Q: What does r²SCAN give for monoclinic Cs<sub>2</sub>Li<sub>3</sub>I<sub>5</sub>(010) surface (C2/m, #12) (7.0 Å thick)?
A: The conduction band minimum below the vacuum level is 1.36 eV.

Task: estimate the r²SCAN0 result for Hf on the Tl site in monoclinic FeTlNa2O4 (P2/m) (1-in-4 replacement) (remark: doubtful: the run may have ended in a false, metastable or unconverged electronic or spin state).
Answer: computed widest band gap in the vicinity of the Fermi level 3.073 eV, computed HOMO-LUMO gap 0.000 eV, total spin magnetic moment of the cell 0.000 μB and highest spin magnetic moment among all atomic sites 4.177 μB

Q: What does rVV10 give for a sheet of rhombohedral ErHCl (R-3m, #166) (1 monolayer)?
A: The N(E) within ~0.2 eV of E<sub>F</sub> is 2.434 states/eV per atom, the spin polarization near E<sub>F</sub> is -93.79 % and the highest spin magnetic moment among all atomic sites is 2.539 μB.

Q: What does PBEsol+SOC give for Rh substituting for Co in MgLa2CoO6 (R-3) (1 in 4)?
A: The total spin magnetic moment of the cell is 3.908 μB, the highest spin magnetic moment among all atomic sites is 0.691 μB and the largest orbital moment magnitude on any atom is 0.123 μB.

Q: What does HSEsol give for perovskite BiInO<sub>3</sub>(010) surface (Pna2<sub>1</sub>, #33) (11.3 Å thick)?
A: The computed bandgap energy is 3.67 eV.

Q: What does r²SCAN+SOC give for cubic BaBi<sub>3</sub>(311) surface (Pm-3m, #221) (7.6 Å thick) (remark: doubtful)?
A: The N(E) within ~0.2 eV of E<sub>F</sub> is 0.539 states/eV per atom.

Q: What does LDA give for a sheet of InGa5Te3Se3 (Cm) (2 layers) (remark: doubtful)?
A: The ionization potential (IP) is 5.17 eV.

Q: What does r²SCAN+D3(BJ)-ATM give for monoclinic Sb<sub>3</sub>Te<sub>2</sub>Se<sub>2</sub>(010) surface (C2/m, #12) (10.7 Å thick)?
A: The computed bandgap energy is 0.00 eV.

Q: What does r²SCAN+D3(BJ)-ATM give for the (110) surface of Cd2HgSSe2 (Cmc21) (12.8 Å film)?
A: The specific surface energy is 0.36 J/m².

Q: What does HSE06 give for a neutral Hg-on-Te antisite (next to 3 Cd and 1 Hg) in Cd5HgS4Te2 (P1) (24-atom cell)?
A: The computed widest band gap in the vicinity of the Fermi level is 0.778 eV and the computed HOMO-LUMO gap is 0.778 eV.

Task: estimate the LDA result for tetragonal Cs<sub>2</sub>KMoBr<sub>4</sub>Cl<sub>2</sub> (I4/mmm, #139) (remark: doubtful: it includes the strain energy of another functional's geometry).
Answer: ΔE<sub>mix</sub> vs. Fm-3m Cs<sub>2</sub>KMoBr<sub>6</sub> and Fm-3m Cs<sub>2</sub>KMoCl<sub>6</sub> 2.412 meV atom⁻¹

Q: What does PET-OMAD-S (machine-learned potential) give for the (11-20) surface of Ga3Al2N2As3 (R3m) (5.5 Å film)?
A: The specific surface energy is 0.49 J/m².

Q: What does PBEsol give for the (110) surface of Ta4WRu (P4/mmm) (6.8 Å film)?
A: The work function is 4.70 eV.

Task: estimate the PBEsol result for a (110) film of ZrTiCu (about 9 Å thick, with Li for the outermost Cu).
Answer: N(E) within ~0.2 eV of E<sub>F</sub> 1.158 states/eV per atom, spin polarization near E<sub>F</sub> -1.00 % and highest spin magnetic moment among all atomic sites 0.823 μB

Task: estimate the r²SCAN result for orthorhombic CsPbI<sub>3</sub>(110) surface (Cmcm, #63) (9.0 Å thick).
Answer: specific surface energy 0.15 J/m²

Task: estimate the SevenNet-l3i5 (machine-learned potential) result for monoclinic KNa<sub>3</sub>Ag<sub>2</sub>SbBi (Pm, #6).
Answer: formation enthalpy -0.34 eV per atom